| compound | system | theory | remark | result |
|---|---|---|---|---|
| pristine Ru(0001) | reaction Ru(tmm)(CO)3 → Ru(tmm)(CO)2* + CO* (Ru(tmm)(CO)3 = tricarbonyl(trimethylenemethane)ruthenium) at a full inhibitor layer of 3-hexyne (bound by hexyne → C6H9* + ½ H2; 3.2 per nm²), 1.57 nm² cell, gas at 10 Pa | transition-state theory on rev-vdW-DF2//r²SCAN+rVV10 | not checked against measurements; with estimated vibrations | lg(r_net / s⁻¹) per site, competing pathways excluded, T = 150 °C -21.3; lg(r_net / s⁻¹) per site, competing pathways excluded, T = 250 °C -17.5; lg(r_net / s⁻¹) per site, competing pathways excluded, T = 350 °C -14.9 |
| amorphous Si3N4 surface with 4.3 NH2 nm⁻² and 4.3 NH nm⁻² | reaction N-H* + HfCp2Cl2 → N-Hf(C5H5)2Cl* + HCl (HfCp2Cl2 = dichlorobis(cyclopentadienyl)hafnium) at a full inhibitor layer of acetic acid (bound by AcOH + NH2* → C2H3O2* + NH3; 4.3 per nm²), less one molecule per cell,, 1.16 nm² cell, gas at 10 Pa | transition-state theory on HSE06-D3(BJ)//r²SCAN+rVV10 | not checked against measurements; a spectator ligand has slipped on or left its metal; its edge-sharing tetrahedra may be unusually reactive; one patch of a glass that a learned potential made; the slab has a lower form; with estimated vibrations | lg(r_net / s⁻¹) per site, competing pathways excluded, T = 150 °C -27.0; lg(r_net / s⁻¹) per site, competing pathways excluded, T = 250 °C -22.3; lg(r_net / s⁻¹) per site, competing pathways excluded, T = 350 °C -19.1 |
| SiOCH, modeled as methylated amorphous SiO2 with 2.8 Si-CH3 and 1.4 OH per nm² | reaction O-[C6H15Si]* + Ru(EtCp)2 → O-Ru(EtCp)* + [C6H15Si]EtCp (Ru(EtCp)2 = bis(ethylcyclopentadienyl)ruthenium) at a full inhibitor layer of butyl(dimethylamino)dimethylsilane (bound by SiMe2(nBu)(NMe2) + H* → SiC6H15* + C2H7N; 0.7 per nm²), 1.45 nm² cell, gas at 10 Pa | transition-state theory on ωB97M-V//r²SCAN+rVV10 | not checked against measurements; a higher saddle may lie on the way; from a constrained structure, not a true saddle; one patch of a glass that a learned potential made; the slab may have a lower form; with estimated vibrations | lg(r_net / s⁻¹) per site, competing pathways excluded, T = 150 °C -41.3; lg(r_net / s⁻¹) per site, competing pathways excluded, T = 250 °C -32.6; lg(r_net / s⁻¹) per site, competing pathways excluded, T = 350 °C -26.9 |
| amorphous HfO2 with 6.7 OH per nm² | reaction O-H* + HfCpCl3 → O-Hf(C5H5)Cl2* + HCl (HfCpCl3 = trichloro(cyclopentadienyl)hafnium) at a full inhibitor layer of (dimethylamino)trimethylsilane (bound by SiMe3(NMe2) + H* → SiC3H9* + C2H7N; 2.5 per nm²), 1.19 nm² cell, gas at 10 Pa | transition-state theory on ωB97M-V//r²SCAN+rVV10 | not checked against measurements; from a constrained structure, not a true saddle; one patch of a glass that a learned potential made; with estimated vibrations | lg(r_net / s⁻¹) per site, competing pathways excluded, T = 150 °C -9.4; lg(r_net / s⁻¹) per site, competing pathways excluded, T = 250 °C -8.2; lg(r_net / s⁻¹) per site, competing pathways excluded, T = 350 °C -7.3 |
| bare TiN(100) | reaction TiCl4 → TiCl3* + Cl* at a full inhibitor layer of acetylacetone (enol) (bound by Hacac → C5H7O2* + ½ H2; 3.4 per nm²), 1.78 nm² cell, gas at 10 Pa | transition-state theory on rev-vdW-DF2//r²SCAN+rVV10 | not checked against measurements; the adsorbed precursor is ionized, so this holds only at about one per cell; the product can fall back, so it assumes a further step that takes 1 s; with estimated vibrations | lg(r_net / s⁻¹) per site, competing pathways excluded, T = 150 °C -15.5; lg(r_net / s⁻¹) per site, competing pathways excluded, T = 250 °C -15.1; lg(r_net / s⁻¹) per site, competing pathways excluded, T = 350 °C -14.8 |
| pristine W(110) | reaction APTES → Si(OEt)2(C3H8N)* + OEt* (APTES = (3-aminopropyl)triethoxysilane), 1.13 nm² cell, gas at 10 Pa | transition-state theory on rev-vdW-DF2//r²SCAN+rVV10 | this method missed its lab check on sticking probabilities | lg(r_net / s⁻¹) per site, competing pathways excluded, T = 150 °C 4.2; lg(r_net / s⁻¹) per site, competing pathways excluded, T = 250 °C 4.2; lg(r_net / s⁻¹) per site, competing pathways excluded, T = 350 °C 4.2; lg(r_net / s⁻¹) per site, competing pathways excluded, T = 450 °C 4.1 |
| pristine Cu(111) | reaction SiH3(nBu) → C4H11Si* + H* (by C-H scission; SiH3(nBu) = butylsilane), 0.88 nm² cell, gas at 10 Pa | transition-state theory on rev-vdW-DF2//r²SCAN+rVV10 | this method missed its lab check on sticking probabilities; assumes that the H is carried off; with estimated vibrations | lg(r_net / s⁻¹) per site, competing pathways excluded, T = 150 °C -8.4; lg(r_net / s⁻¹) per site, competing pathways excluded, T = 250 °C -7.0; lg(r_net / s⁻¹) per site, competing pathways excluded, T = 350 °C -6.1; lg(r_net / s⁻¹) per site, competing pathways excluded, T = 450 °C -5.3 |
| amorphous Al2O3 surface bearing 7.2 OH groups per nm² | reaction AlMe3 → AlMe2* + Me* (AlMe3 = trimethylaluminium) at a full inhibitor layer of (dimethylamino)trimethylsilane (bound by SiMe3(NMe2) + H* → SiC3H9* + C2H7N; 2.7 per nm²), less one molecule per cell,, 1.11 nm² cell, gas at 10 Pa | transition-state theory on ωB97M-V//r²SCAN+rVV10 | not checked against measurements; from a constrained structure, not a true saddle; one patch of a glass that a learned potential made; the product can fall back, so it assumes a further step that takes 1 s; the slab has a lower form; with estimated vibrations | lg(r_net / s⁻¹) per site, competing pathways excluded, T = 150 °C -21.9; lg(r_net / s⁻¹) per site, competing pathways excluded, T = 250 °C -17.9; lg(r_net / s⁻¹) per site, competing pathways excluded, T = 350 °C -15.5 |
| bare Mo(110) | reaction AlMe2(OiPr) → C5H12AlO* + H* (by C-H scission; AlMe2(OiPr) = isopropoxodimethylaluminium), 1.12 nm² cell, gas at 10 Pa | transition-state theory on rev-vdW-DF2//r²SCAN+rVV10 | this method missed its lab check on sticking probabilities; a lower path may exist; other bonds change too; with estimated vibrations | lg(r_net / s⁻¹) per site, competing pathways excluded, T = 150 °C 4.4; lg(r_net / s⁻¹) per site, competing pathways excluded, T = 250 °C 4.3; lg(r_net / s⁻¹) per site, competing pathways excluded, T = 350 °C 4.3; lg(r_net / s⁻¹) per site, competing pathways excluded, T = 450 °C 4.3 |